DFT results

DFT-r2SCAN gives a V_O–H complex near the Ge(001)/Al₂O₃ interface (depth 0.4 Å into a-Al₂O₃ above interface 1, the upper Ge(001) face) (remark: one site in one model; includes a wider rearrangement of the stack; not checked against measurements) a H binding energy (positive if bound) relative to interstitial H 5.8 Å into amorphous Al₂O₃, Fermi level at the VBM of Ge of 0.13 eV, an energy gained by binding H, relative to interstitial H 5.8 Å into a-Al₂O₃, for E_F at the centre of the Ge gap of 0.13 eV and an E_B for H relative to H_i 5.8 Å into a-Al₂O₃ (E_F at Ge CBM, E_B > 0 bound) of 0.13 eV.